amorphous SiO2 with 4.1 OH groups/nm², C atom (in a molecule with no bond to the surface; bonded to 3 H and C; 0.5 Å below the adsorbate-free surface's top heavy atom) of intact adsorbed GaEt3, areal coverage of 0.69 per square nanometer
functional: PBEsol ΔSCF on r2SCAN+rVV10 geometries
remark: its lab check passed, but had no case like this; one small patch, and a learned potential made the glass; the surface is metastable, as it has a lower form
binding energy E_b of the carbon 1s level with respect to the vacuum level of the surface without adsorbates (calibrated to one measured line): 289.84 eV

clean (0001)-oriented α-Al2O3 surface, C atom (bonded to H, 2 C and Mg; C-C 1.41 to 1.42 Å, C-Mg 2.46 Å; one of 2 alike) of intact adsorbed MgCp2, areal coverage of 0.73 per square nanometer
functional: PBEsol ΔSCF on r2SCAN+rVV10 geometries
remark: its lab check passed, but had no case like this; partly dissociated, with a bond stretched by over 18%
binding energy E_b of the carbon 1s level with respect to the vacuum level of the surface without adsorbates (calibrated to one measured line): 289.41 eV

amorphous InGaZnO4 with 6.9 OH groups/nm², C atom (in C6H18HfN3; bonded to 3 H and N; C-N 1.47 Å) of the adsorbed product of the step O-H* + Hf(NMe2)4 → O-Hf(NMe2)3* + HNMe2, areal coverage of 0.86 per square nanometer
functional: PBEsol ΔSCF on r2SCAN+rVV10 geometries
remark: its lab check passed, but had no case like this; one small patch, and a learned potential made the glass; the surface is metastable, as it has a lower form; the product may have lower forms
binding energy E_b of the carbon 1s level with respect to the vacuum level of the surface without adsorbates (calibrated to one measured line): 290.67 eV

Ru(0001)-p(2×2)-O (θ = 1/4, hcp sites), C atom (bonded to 3 H and C) of intact adsorbed BuNH2, areal coverage of 0.99 per square nanometer
functional: r2SCAN ΔSCF on r2SCAN+rVV10 geometries
remark: its lab check passed, but had no case like this; the hole is probably overscreened in this small cell
C 1s core-level binding energy relative to E_F (calibrated against one experimental peak): 284.64 eV